bare Co(0001) surface, MoCl5 adsorbed on a full inhibitor layer of butanal (bound by butanal → C4H7O* + ½ H2; 6.1 per nm²), 1.47 nm² periodic slab, gas held at 10 Pa
functional: transition-state theory on optB88-vdW//r²SCAN+rVV10
remark: not checked against measurements; the adsorbed precursor is ionized, so this holds only at about one per cell; with estimated vibrations
common logarithm of the fraction of sites occupied by the intact molecule at equilibrium at 400 °C, disregarding reactions: -5.8

OH-covered m-HfO2(-111) (terminal hydroxyls: 2.3 nm⁻², bridging hydroxyls: 2.3 nm⁻²), reaction [C4H9S]* + HfCl4 → Cl* + [C4H9S]HfCl3* at a full inhibitor layer of butanethiol (bound by BuSH + OH* → C4H9S* + H2O; 3.8 per nm²), 1.31 nm² supercell
functional: rev-vdW-DF2//r²SCAN+rVV10
remark: not checked against measurements
overall energy change of reaction from isolated reactants to isolated products: 0.44 eV

amorphous MoO3 with 4.1 OH/nm² (model of the native oxide on Mo), reaction [C4H10O3P]* + Ru(tmm)(CO)3 → [C4H10O3P]Ru(tmm)(CO)2* + CO (Ru(tmm)(CO)3 = tricarbonyl(trimethylenemethane)ruthenium) at a full inhibitor layer of butylphosphonic acid (bound by BuPO3H2 + OH* → PC4H10O3* + H2O; 3.4 per nm²), 1.46 nm² supercell
functional: r²SCAN+rVV10
remark: an unconfirmed saddle; one patch of a glass that a learned potential made
transition-state Ru–O distance (reacting atoms): 2.72 Å
transition-state Ru–C distance (reacting atoms): 2.75 Å

Cl/NH-terminated β-Si3N4(0001) (6.0 Cl nm⁻², 6.0 NH nm⁻²), reaction N-H* + RuO4 → N-RuO3(OH)*, 1.50 nm² periodic slab, gas held at 10 Pa
functional: transition-state theory on optB88-vdW//r²SCAN+rVV10
remark: r2SCAN+rVV10 missed its lab check on sticking probabilities; the product can fall back, so it assumes a further step that takes 1 s; with estimated vibrations
log10 of the net turnover frequency in s⁻¹ at 150 °C, neglecting competing reactions: -43.9
log10 of the net turnover frequency in s⁻¹ at 250 °C, neglecting competing reactions: -37.8
log10 of the net turnover frequency in s⁻¹ at 350 °C, neglecting competing reactions: -33.6
log10 of the net turnover frequency in s⁻¹ at 450 °C, neglecting competing reactions: -30.6

bare W(110) surface, tricarbonyl(cycloheptatriene)molybdenum adsorbed on a full inhibitor layer of butylphosphonic acid (bound by BuPO3H2 → PC4H10O3* + ½ H2; 5.4 per nm²), less one molecule per cell,, 1.48 nm² supercell
functional: rev-vdW-DF2//r²SCAN+rVV10
remark: not checked against measurements; the reference layer relaxed to a lower form
ΔE_ads for the molecularly adsorbed state (negative = stable): -0.69 eV

bare Mo(110) surface, reaction CH3O3S* → CH3* + O3S* at a full inhibitor layer of methanesulfonic acid (bound by MeSO3H → CH3SO3* + ½ H2; 5.9 per nm²), 1.54 nm² supercell
functional: r²SCAN+rVV10
remark: this method missed its lab check on layers' densities and losses; from a constrained structure, not a true saddle; its electronic state is in doubt; other bonds change too; the path was followed in a higher electronic state; the saddle may be that of another motion
activation barrier: 1.50 eV

a-SiO2 in the dried state (surface concentration of free OH: 1.4/nm²) with Si sites that are strained and exposed, reaction Ru(EtCp)2 → RuC14H17* + H* (Ru(EtCp)2 = bis(ethylcyclopentadienyl)ruthenium) at a full inhibitor layer of butanethiol (bound by BuSH → C4H9S* + H*; 0.7 per nm²), 1.45 nm² supercell
functional: ωB97M-V//r²SCAN+rVV10
remark: not checked against measurements; one patch of a glass that a learned potential made; the slab has a lower form
ΔE_r for forming the adsorbed products from the non-interacting reactants: -0.01 eV

wurtzite-type CoO(0001) surface with a bridging OH coverage of 5.7 nm⁻² (model of the native oxide of Co), tetrakis(dimethylamido)hafnium adsorbed on a full inhibitor layer of 3-hexyne (bound by hexyne + H* → C6H11*; 2.8 per nm²), 1.40 nm² supercell
functional: HSE06-D3(BJ)//r²SCAN+rVV10
remark: not checked against measurements
ΔE_ads for the molecularly adsorbed state (negative = stable): -0.60 eV

clean TiN(100) surface, reaction Hf(OtBu)4 → C16H35HfO4* + H* (by C-H scission, with the H going to the surface's N; Hf(OtBu)4 = tetrakis(tert-butoxo)hafnium), 1.78 nm² supercell
functional: r²SCAN+rVV10
remark: not checked against measurements; the product is barely a minimum
ΔE_r for forming the adsorbed products from the non-interacting reactants: -2.42 eV

bare Cu(111) surface, reaction Ru(tmm)(CO)3 → Ru(CO)3* + tmm* (Ru(tmm)(CO)3 = tricarbonyl(trimethylenemethane)ruthenium) at a full inhibitor layer of butanoic acid (bound by nPrCOOH → C4H7O2* + ½ H2; 6.1 per nm²), less one molecule per cell,, 1.48 nm² periodic slab, gas held at 10 Pa
functional: transition-state theory on r²SCAN+rVV10
remark: not checked against measurements; an unconfirmed saddle; the inhibitors move aside, over an unknown barrier; with estimated vibrations
Arrhenius E_a of the reaction from the adsorbed state at 250 °C: 1.98 eV
log₁₀ of the Arrhenius prefactor for the surface reaction starting from the adsorbed state, in s⁻¹, at 250 °C: 13.3
log k (base 10, k in s⁻¹) for the surface reaction from the adsorbed state at 250 °C: -5.8
log10(k_rev/s⁻¹) at 250 °C: 5.7
log10 of the gross forward rate per site in s⁻¹ at 250 °C, not corrected for the reverse reaction: -15.5

Si0.5Ge0.5(100), with OH on each dimer's Si and H on its Ge, on alternate sides of the row, reaction MoO2Cl2 → MoOCl2(H)* + O* (in which the surface's Si-Ge bond parts, with what it took from the surface in brackets) at a full inhibitor layer of (dimethylamino)trimethylsilane (bound by SiMe3(NMe2) + H* → SiC3H9* + C2H7N; 3.3 per nm²), less one molecule per cell,, 1.22 nm² cell
functional: optB88-vdW//r²SCAN+rVV10
remark: not checked against measurements; a structure isn't fully relaxed; from a constrained structure, not a true saddle; one random arrangement of the alloy
saddle-point energy relative to the isolated reactants: 0.41 eV
transition-state energy relative to the adsorbed state: 1.29 eV
E_TS(inhibited) − E_TS(uninhibited), each at its best site: 0.52 eV

Ru(0001) with 1 ML of H in fcc hollow sites, MoF6 adsorbed, 1.01 nm² periodic slab, gas held at 10 Pa
functional: transition-state theory on rev-vdW-DF2//r²SCAN+rVV10
remark: not checked against measurements; a structure isn't fully relaxed; another reaction may be faster
common logarithm of the fraction of sites occupied by the intact molecule at equilibrium at 250 °C, disregarding reactions: -7.3

a-Al2O3 (7.2 OH/nm²), MoO2Cl2 adsorbed on a full inhibitor layer of trimethoxy(phenyl)silane (bound by SiPh(OMe)3 + H* → SiC8H11O2* + CH4O; 1.8 per nm²), 1.11 nm² periodic slab, gas held at 10 Pa
functional: transition-state theory on r²SCAN+rVV10
remark: not checked against measurements; one patch of a glass that a learned potential made; the slab has a lower form; with estimated vibrations
common logarithm of the fraction of sites occupied by the intact molecule at equilibrium at 400 °C, disregarding reactions: -8.3

disordered RuO2 on Ru(0001) with an OH density of 3.8 nm⁻² (ruthenium native-oxide model), reaction Zr(NMe2)4 → C8H23N4Zr* + H* (by C-H scission; Zr(NMe2)4 = tetrakis(dimethylamido)zirconium), 1.57 nm² supercell
functional: r²SCAN+rVV10
remark: one patch of a glass that a learned potential made
H-O distance of the bond formed in the reaction, in the product geometry: 0.97 Å

amorphous Ta2O5 with 4.7 OH per nm², functionalized through O-H* + Ru(cymene)(chd) → O-Ru(cymene)(chd·H)*, chd = cyclohexadiene, reaction Ru(cymene)(chd·H)* + H2 → Ru(chd·H)(H2)* + cymene (with the co-reactant's H-H bond parted), 1.27 nm² periodic slab, gas held at 10 Pa
functional: transition-state theory on rev-vdW-DF2//r²SCAN+rVV10
remark: not checked against measurements; a lower path may exist; an approximate top, which may be no true saddle; an unconfirmed saddle; one patch of a glass that a learned potential made; the slab has a lower form; with estimated vibrations
log k (base 10, k in s⁻¹) for the surface reaction from the adsorbed state at 250 °C: 0.7

bare C54-phase TiSi2(001), reaction Hf(NMe2)4 → C8H23HfN4* + H* (by C-H scission; Hf(NMe2)4 = tetrakis(dimethylamido)hafnium) at a full inhibitor layer of pyridine (bound by pyridine → C5H4N* + H*; 3.8 per nm²), 1.57 nm² periodic slab, gas held at 10 Pa
functional: transition-state theory on optB88-vdW//r²SCAN+rVV10
remark: not checked against measurements; the slab has a lower form; with estimated vibrations
log k (base 10, k in s⁻¹) for the surface reaction from the adsorbed state at 250 °C: -13.5
log10(k_rev/s⁻¹) at 250 °C: 4.9
base-10 logarithm of the reactive sticking coefficient, 250 °C: -24.7

OH-terminated hexagonal La2O3(0001) at a coverage of 10.0 OH nm⁻², reaction O-H* + HfCp(NMe2)3 → O-Hf(C5H5)(NMe2)2* + HNMe2 (HfCp(NMe2)3 = (cyclopentadienyl)tris(dimethylamido)hafnium), 1.20 nm² periodic slab, gas held at 10 Pa
functional: transition-state theory on rev-vdW-DF2//r²SCAN+rVV10
remark: this method missed its lab check on sticking probabilities; includes a rearrangement of the surface; the slab has a lower form; the surface has many forms, and lower ones may exist
Arrhenius E_a of the reaction from the adsorbed state at 250 °C: 0.19 eV
log k (base 10, k in s⁻¹) for the surface reaction from the adsorbed state at 250 °C: 11.7

Si(100)-(2×1) with Cl-Si-Si-Cl surface dimers (one Cl per dimer atom), (1-ethyl-1,4-cyclohexadiene)(ethylbenzene)ruthenium adsorbed, 1.18 nm² supercell
functional: r²SCAN+rVV10
remark: an electron probably moves on adsorption; crowded by its periodic images
difference in cell dipole moment, after minus before adsorption (positive if its positive end points outward): 0.51 e Å
ΔZPE for adsorption: 0.02 eV
adsorption entropy ΔS_ads at 250 °C and 1 bar, harmonic approximation: -194 J/(mol K)

bare Ir(111) surface, reaction MoO2Cl2 → MoO2Cl* + Cl* at a full inhibitor layer of (dimethylamino)trimethylsilane (bound by SiMe3(NMe2) → SiC5H14N* + ½ H2; 1.9 per nm²), less one molecule per cell,, 1.59 nm² supercell
functional: rev-vdW-DF2//r²SCAN+rVV10
remark: not checked against measurements
saddle-point energy relative to the isolated reactants: -2.04 eV
E_TS(inhibited) − E_TS(uninhibited), each at its best site: -0.21 eV
ΔE_r for forming the adsorbed products from the non-interacting reactants: -2.17 eV

θ-TaN(0001), with a full layer of NH in the places of the next N, Mo(CO)6 adsorbed, 0.89 nm² cell
functional: optB88-vdW//r²SCAN+rVV10
remark: not checked against measurements; its electronic state is in doubt
ΔE_ads for the molecularly adsorbed state (negative = stable): -0.52 eV